Computed values

Calculations on O_i close to the Si(111)–SiO2 boundary (5.6 Å inside a-SiO2 from interface 2, Si coordination number 2 (q = 0) and 2 (q = -2)) with HISS (remark: one site in one model; the defect moves or rebonds away from this site; its depth differs with its charge; the same calculation in HSE06 missed its lab check) yield a 0/-2 CTL with respect to the VBM of Si of 0.27 eV.